Compound & Symmetry & Method & Remark & E_f [eV atom⁻¹] \\
\hline
tetragonal Fe8B3C & P422, #89 & r²SCAN & doubtful & -0.09 \\
hexagonal KAlPH & P63mc, #186 & WC & - & -0.51 \\
tetragonal Hf3ScTa4Ga4 & I4mm, #107 & optB88-vdW & doubtful: it includes the strain energy of another functional's geometry & -0.32 \\
cubic Nb6RhAu & Pm-3, #200 & GGA-PBEsol & - & -0.21 \\
orthorhombic Ga5AlSb6 & C222, #21 & LDA & doubtful: it includes the strain energy of another functional's geometry & -0.13 \\
trigonal Ti4W5 & P-3m1, #164 & r2SCAN+SOC & - & 0.05 \\
monoclinic Li4Sr3SnPbN6 & Cm, #8 & LDA & doubtful: it includes the strain energy of another functional's geometry & -0.53 \\
hexagonal NbAu2 & P6/mmm, #191 & WC & - & -0.17 \\
tetragonal MoPtNi2 & I-4m2, #119 & r2SCAN+rVV10 & - & -0.17 \\
rhombohedral Zr2PdAl3 & R-3m, #166 & r2SCAN-L & - & -0.70 \\
orthorhombic Cs2K2Cu3Ag & Pmm2, #25 & GGA-PBEsol & - & 0.35 \\
hexagonal La2Ni2GeSi & P-6m2, #187 & PET-OMat-S (machine-learned potential) & - & -0.72 \\
tetragonal Ag2CdPbO4 & I-42m, #121 & GGA-PBEsol & - & -0.48 \\
tetragonal Sc4Au6CuAg & I4mm, #107 & optB88-vdW & doubtful: it includes the strain energy of another functional's geometry & -0.75 \\
rhombohedral KTaF6 & R-3, #148 & LDA & - & -3.40 \\
hexagonal YSH & P-6m2, #187 & RPA@r2SCAN & - & -1.83 \\